Simulation summary

[DFT-r2SCAN] LiSc4Pt3 (I4/mmm), (213) slab: work function φ = 3.18 eV
[DFT-r2SCAN] Ni4Be3Ge (P4/mmm), (112) surface: adsorption energy of the undissociated NH3 molecule with the r²SCAN meta-GGA = -0.91 eV
[DFT-r2SCAN] Mn5Co6Si (Immm): theoretical density = 8.07 g cm⁻³, energy above the convex hull of competing phases = 49 meV per atom, cohesive energy (E_coh) = 4.32 eV atom⁻¹, density of states at the Fermi level = 0.49 per eV per atom
[r²SCAN+U] BaNiTeO6 (P312): theoretical smallest direct gap = 1.89 eV
[DFT-r2SCAN] Fe2CoB2 (P4/mbm), (111) slab: E_surf = 2.87 J/m²
[DFT-r2SCAN] LiNd(SO4)2 (P-1), (1-10) surface: ΔE_ads(H2O) at a metal/metalloid cation site = -1.12 eV, ΔE_ads(NH3) at a metal/metalloid cation site = -1.23 eV, ΔΔE_ads(H2O − NH3) at a metal/metalloid ion site = 0.11 eV
[r²SCAN+U] Mg2VO3 (P-3m1): net magnetization = 0.00 Bohr magnetons per atom
[DFT-r2SCAN] Ba3SnN (P4/mmm): shear modulus G = 21 GPa, modulus of elasticity = 53 GPa
[DFT-r2SCAN] Ti2MoHg (Fm-3m): volume per atom = 16.8 Å³/atom
[an NMR calculation (GIPAW in r²SCAN-L)] Mg4ZnO5 (C2/m), element: O: largest ¹⁷O shielding span Ω = 27 ppm
[r²SCAN+rVV10] ZnSnSb2 (I-42d): shear modulus G = 27 GPa, modulus of elasticity = 69 GPa
[r²SCAN+rVV10] Ti3P-type Nb3Si (P42/n), (130) surface: work function φ = 3.97 eV
[the study of doping limits (r²SCAN+rVV10, against HSE06's band edges)] Zn5SeS4 (I-4): p-type pinning level E_pin − E_VBM = -0.31 eV, n-type pinning energy below the CBM = 0.16 eV
[DFT-r2SCAN] BaAlBO4 (Cm), neutral vacancy on the O sublattice (V_{O}), O-rich growth conditions: formation energy = 6.62 eV
[DFT-r2SCAN] Mg2Ni4C (I41/amd), (001) slab, treated as non-magnetic: work function φ = 4.02 eV
[DFT-HSE06] rhombohedral germanium telluride: theoretical smallest direct gap = 0.95 eV, theoretical band gap with SOC = 0.68 eV; vs experimental value: optical gap 0.8 eV (crystalline, approximate absorption edge, probably Burstein-shifted above the true gap)